With PBEsol, we obtain for NiPd3PtZr in R3m (remark: doubtful: the cell and its end members may not have kept one structure) an energy of mixing from ZrPtNi4 and ZrPtPd4 in the F-43m structure of 1.700 meV/atom.

With LAK, we obtain for a sheet of WMoO6 in Pm (1 layer) (remark: doubtful: it includes the strain energy of another functional's geometry) an energy of formation of -2.2 eV/atom.

With PET-OMat-S (machine-learned potential), we obtain for a neutral Vac_{N} center (next to 3 Mo, 2 Ta and 1 W) in Mo2N4TaW in C2 (supercell size: 24 atoms, reference: pure elements) a defect formation energy of 1.5 eV.

With PBEsol, we obtain for a neutral Si vacancy (site 4 of 6) in Si3Ge2Sn in P1 (48-atom cell, from the pure elements) (remark: doubtful: a label or description may not fit the structure that was computed) a defect formation energy of 1.2 eV.

With r2SCAN, we obtain for a neutral Zr vacancy in ScHf3Zr2 in P-62m (48-atom cell) a mean outward shift of the defect site's first shell of neighbours of -0.012 Å and a largest shift of a host atom of 0.059 Å.

With HISS, we obtain for the (100) surface of Cd2Zn3S2Se3 in Imm2 (8.0 Å film) a calculated smallest direct gap of 2.977 eV.

Calculations on Lu substituting for Ca in CaPtF6 in R-3 (1 in 4) with SevenNet-l3i5 (machine-learned potential) yield a substitution energy of -2.4 eV.

Calculations on a neutral Vac_{Si} center (site 1 of 5) in CGe6Si5 in Pm (supercell size: 72 atoms, reference: pure elements) with r2SCAN+SOC (remark: doubtful: it includes the strain energy of another functional's geometry) yield a defect formation energy of 2.3 eV.